formula & space group & case & functional & result \\
\hline
Mg2SiGeO6 & P1 & -1.5% uniaxial strain along [001] & HSE06@PBE & calculated Eg (direct) 2.461 eV \\
InGa2BP4 & No. 1 & - & PET-OMAD-S (machine-learned potential) & ΔE relative to the Amm2 configuration -10.67 meV/atom \\
Pb3SnMgTe5 & No. 160 & -2% uniaxial strain along [11-20] & r²SCAN & calculated electronic band gap 0.60 eV \\
Hf3TaS5Te3 & No. 156 & - & r2SCAN+rVV10 & ΔHf -1.35 eV per atom \\
LaRu2Ga & No. 63 & - & BLYP & density of states within about 0.2 eV of the Fermi energy 0.752 states/eV per atom \\
Mg3BN3 & No. 123 & +1.5% biaxial strain in the (100) plane, other dimensions held & SOGGA11 & wavenumber of the lowest-lying optical phonon at the Brillouin zone centre (negative if imaginary) 141.2 cm-1 \\
H8NC3Cl & No. 14 & +2.4% uniaxial strain along [010] & HSE & calculated Eg (direct) 7.101 eV; hole eff. mass (directional harmonic avg.) 3.183 mₑ \\
ordered BiSb2O4Br0.5Cl0.5 & No. 139 & on the lattice of In2Sb4O8BrCl & TASK & calculated electronic band gap 1.87 eV \\